Calculated properties

With r²SCAN+D3(BJ), we obtain for verbeekite (palladium diselenide) a shortest Pd nearest-neighbor distance of 2.469 angstrom.